Simulation summary

DFT-PBEsol predicts that neutral interstitial H in GeSi5 (R3, #146) (48-site supercell) has a calculated energy of the lowest unoccupied state relative to the highest occupied state of 0.000 eV.